monoclinic Ga2O3, Mn replacing Ga, charge -1, spin 5/2, on the Ga site with 6 O at a mean 2.00 Å, about Cs symmetry, nucleus: Mn with 6 O at 2.06 to 2.25 Å, part of the defect and with the most spin; r²SCAN on HSE06 geometries (remark: transition-metal guests' couplings missed their lab check; the orbital term is left out, and may be large); isotropic ⁵⁵Mn HFC a_iso: -130 MHz; axial hyperfine constant b(⁵⁵Mn) (A∥ = A_iso + 2b): -0.89 MHz
Si2N2O [Cmc21], Mn replacing Si, charge -1, spin 2, about C1 symmetry, nucleus: Mn with 1 O at 1.81 Å and 3 N at 1.87 to 1.96 Å, part of the defect and with the most spin; r²SCAN on HSE06 geometries (remark: transition-metal guests' couplings missed their lab check; the orbital term is left out, and may be large); isotropic ⁵⁵Mn HFC a_iso: -84.8 MHz; axial hyperfine constant b(⁵⁵Mn) (A∥ = A_iso + 2b): -22.5 MHz
α-Al2O3 [R-3c], Mn on Al's site, charge 0, spin 2, about C1 symmetry, nucleus: Mn with 6 O at 1.88 to 2.08 Å, part of the defect and with the most spin; PBEsol on HSE06 geometries (remark: transition-metal guests' couplings missed their lab check; the orbital term is left out, and may be large); isotropic ⁵⁵Mn HFC a_iso: -125 MHz; axial hyperfine constant b(⁵⁵Mn) (A∥ = A_iso + 2b): -32.0 MHz